Q: What does SevenNet-0 (machine-learned potential) give for orthorhombic Ni<sub>2</sub>W in Immm (ε<sub>biax</sub> = +2% in the (001) plane, all other strains zero)?
A: The E(ε) − E(0) is 18.94 meV atom⁻¹ and the avg. in-plane stress (+ = tension) is 11.75 GPa.

Q: What does GFN1-xTB (tight binding) give for rock-salt InAs in Fm-3m (-4.5% strain applied along the [110] axis)?
A: The E(ε) − E(0) is -2.299 meV atom⁻¹ and the uniaxial normal stress (compression negative) is 0.652 GPa.

Q: What does PET-OMAD-S (machine-learned potential) give for CoGe in Pnma (-3% biaxial strain in the (010) plane)?
A: The E(ε) − E(0) is 6.908 meV atom⁻¹ and the avg. in-plane stress (+ = tension) is -2.517 GPa.

Q: What does AM05 give for SrCaO2 in R-3m (-3% biaxial strain in the (11-20) plane)?
A: The E(ε) − E(0) is 19.29 meV atom⁻¹ and the avg. in-plane stress (+ = tension) is -6.964 GPa.

Q: What does GFN1-xTB (tight binding) give for orthorhombic SnGe<sub>5</sub> in Imm2 ((010)-plane biaxial strain: +4.5%)?
A: The E(ε) − E(0) is 37.83 meV atom⁻¹ and the avg. in-plane stress (+ = tension) is 4.908 GPa.

Task: estimate the rVV10 result for 1T-HfSe2 in P-3m1 (-2.4% biaxial strain in the (0001) plane).
Answer: E(ε) − E(0) 12.78 meV atom⁻¹ and avg. in-plane stress (+ = tension) -3.444 GPa

Q: What does LAK give for tetragonal AlGa<sub>2</sub>N<sub>3</sub> in I-4m2 (+0.8% strain applied along the [110] axis)?
A: The E(ε) − E(0) is 0.291 meV atom⁻¹ and the uniaxial normal stress (compression negative) is 1.401 GPa.

Q: What does r²SCAN give for MgCd4Te5 in R3m (+0.75% uniaxial strain along [1-100])?
A: The E(ε) − E(0) is 0.246 meV atom⁻¹ and the uniaxial normal stress (compression negative) is 0.300 GPa.